## BeSe$_2$Te$_2$Zn$_3$ in Pmm2
vdW-DF3-opt2 results
volume: 24.1 A^3/atom